DFT results

α-Ti<sub>3</sub>C<sub>2</sub>Si, (10-10) biaxial strain, ε<sub>∥</sub> = +3%, ε<sub>⊥</sub> = 0 by GGA-PBEsol → average DOS within approximately ±0.4 eV of the Fermi level 0.326 states/eV per atom, E(ε) − E(0) 29.70 meV per atom, average of the two in-plane principal stresses (tension taken as positive) 12.53 GPa
HfNbCrN<sub>3</sub> [C2/c] by GGA-PBEsol → average DOS within approximately ±0.4 eV of the Fermi level 0.499 states/eV per atom, spin polarization near the Fermi level 15.58 %, highest Γ-point phonon frequency of the simulation cell 667.9 cm-1, maximum local spin moment 2.081 Bohr magnetons, energy relative to the ordered Imm2 structure -0.403 meV per atom
SnMo<sub>3</sub>S<sub>2</sub>Se<sub>4</sub>Te<sub>2</sub> [P3m1] by rev-vdW-DF2 → average DOS within approximately ±0.4 eV of the Fermi level 0.215 states/eV per atom
VSn<sub>4</sub> [I-42m], uniaxial strain ∥ [100]: +2%, transverse dimensions constant by GGA-PBEsol → average DOS within approximately ±0.4 eV of the Fermi level 0.625 states/eV per atom, E(ε) − E(0) 2.220 meV per atom, uniaxial stress (tension positive) 1.581 GPa
In<sub>4</sub>Pd<sub>6</sub>SnPb [C2/m], (100)-plane biaxial strain: +1% by GAM → average DOS within approximately ±0.4 eV of the Fermi level 0.312 states/eV per atom
Ti3Co3RuAl [C2221] by LDA → average DOS within approximately ±0.4 eV of the Fermi level 0.940 states/eV per atom
FeCoPt<sub>4</sub> [P2<sub>1</sub>/m] by r²SCAN → average DOS within approximately ±0.4 eV of the Fermi level 0.816 states/eV per atom, spin polarization near the Fermi level -35.41 %, maximum local spin moment 3.423 Bohr magnetons
AgSn<sub>2</sub>Se<sub>3</sub> [C2/m], Immm ordering by r²SCAN → average DOS within approximately ±0.4 eV of the Fermi level 0.301 states/eV per atom
Bi<sub>2</sub>Ir<sub>2</sub>O<sub>7</sub> [Fd-3m] by r²SCAN → average DOS within approximately ±0.4 eV of the Fermi level 0.335 states/eV per atom
CoPdFe<sub>6</sub>Pt<sub>2</sub>Ni<sub>6</sub> [Cm] by GGA-PBEsol → average DOS within approximately ±0.4 eV of the Fermi level 1.044 states/eV per atom, spin polarization near the Fermi level -50.90 %, maximum local spin moment 2.796 Bohr magnetons
La3YAu4Si4 [C2/m] by BLYP → average DOS within approximately ±0.4 eV of the Fermi level 0.528 states/eV per atom
Au<sub>5</sub>Al<sub>2</sub> [C2/c] by WC → average DOS within approximately ±0.4 eV of the Fermi level 0.271 states/eV per atom
W<sub>2</sub>MoCo<sub>2</sub>Ni<sub>7</sub> [C2/m], (010) biaxial strain, ε<sub>∥</sub> = -4.5%, ε<sub>⊥</sub> = 0 by HSE → average DOS within approximately ±0.4 eV of the Fermi level 0.548 states/eV per atom
Ti<sub>9</sub>Al<sub>3</sub>C<sub>2</sub>N [P-3m1], (10-10)-plane biaxial strain: -3.6% by r²SCAN → average DOS within approximately ±0.4 eV of the Fermi level 0.678 states/eV per atom, E(ε) − E(0) 36.44 meV per atom, average of the two in-plane principal stresses (tension taken as positive) -11.82 GPa
C<sub>10</sub>H<sub>6</sub>As<sub>4</sub>O<sub>4</sub> [Fmmm], (001)-plane biaxial strain: -1.2% by rVV10 → average DOS within approximately ±0.4 eV of the Fermi level 0.070 states/eV per atom, E(ε) − E(0) 0.161 meV per atom, average of the two in-plane principal stresses (tension taken as positive) -0.153 GPa
Zr<sub>8</sub>Ir<sub>5</sub>RhNi<sub>2</sub> [Cm] by HSE → average DOS within approximately ±0.4 eV of the Fermi level 0.553 states/eV per atom
Sn<sub>6</sub>S<sub>2</sub>SeTe<sub>3</sub> [Pmmm] by GGA-PBEsol → average DOS within approximately ±0.4 eV of the Fermi level 0.146 states/eV per atom
BaCa<sub>3</sub>Au<sub>6</sub>Cu<sub>2</sub> [R3m] by r²SCAN → average DOS within approximately ±0.4 eV of the Fermi level 0.490 states/eV per atom
Sn<sub>5</sub>HgSe<sub>6</sub> [C2/m] by GGA-PBEsol → average DOS within approximately ±0.4 eV of the Fermi level 0.278 states/eV per atom
Cu6SbVTe8 [P-4m2] by GGA-PBEsol → average DOS within approximately ±0.4 eV of the Fermi level 0.402 states/eV per atom
BaSrMg<sub>5</sub>Cu<sub>5</sub> [Pmmm] by AM05 → average DOS within approximately ±0.4 eV of the Fermi level 0.515 states/eV per atom
CrPd<sub>6</sub>In [P4/mmm], +1.5% [100] uniaxial strain by GGA-PBEsol → average DOS within approximately ±0.4 eV of the Fermi level 0.913 states/eV per atom, maximum local spin moment 2.773 Bohr magnetons, E(ε) − E(0) 0.954 meV per atom, uniaxial stress (tension positive) 1.456 GPa
MgSiB<sub>4</sub> [Immm] by HSE → average DOS within approximately ±0.4 eV of the Fermi level 0.124 states/eV per atom
Mo<sub>2</sub>CoPtAl<sub>8</sub> [R3], (10-10) biaxial strain, ε<sub>∥</sub> = -4.5%, ε<sub>⊥</sub> = 0 by MVS → average DOS within approximately ±0.4 eV of the Fermi level 0.315 states/eV per atom
Mn2AuCuN [P4/mmm] by HSE → average DOS within approximately ±0.4 eV of the Fermi level 0.212 states/eV per atom, maximum local spin moment 3.912 Bohr magnetons
Ti<sub>3</sub>V<sub>3</sub>MoCo [R-3] by r²SCAN → average DOS within approximately ±0.4 eV of the Fermi level 1.091 states/eV per atom
Sc<sub>3</sub>Nb<sub>3</sub>Rh<sub>4</sub>In<sub>6</sub> [Amm2] by GGA-PBEsol → average DOS within approximately ±0.4 eV of the Fermi level 0.604 states/eV per atom
Cu<sub>5</sub>BiO<sub>5</sub> [C2/m] by GGA-PBEsol → average DOS within approximately ±0.4 eV of the Fermi level 0.577 states/eV per atom
LaMn<sub>2</sub>Si<sub>2</sub>N [Cmmm] by r²SCAN → average DOS within approximately ±0.4 eV of the Fermi level 0.453 states/eV per atom, maximum local spin moment 2.664 Bohr magnetons
TaWMo<sub>2</sub>Co<sub>12</sub> [P-6m2] by r²SCAN → average DOS within approximately ±0.4 eV of the Fermi level 0.627 states/eV per atom, spin polarization near the Fermi level -4.34 %, maximum local spin moment 0.592 Bohr magnetons
TaW<sub>3</sub>Se<sub>6</sub>Te<sub>2</sub> [P-6m2] by rev-vdW-DF2 → average DOS within approximately ±0.4 eV of the Fermi level 0.261 states/eV per atom
Si8C2SnGe5 [Fmm2], +0.75% shear strain between [100] and [010] by r²SCAN → average DOS within approximately ±0.4 eV of the Fermi level 0.097 states/eV per atom, E(ε) − E(0) 0.164 meV per atom, shearing stress (τ) 0.375 GPa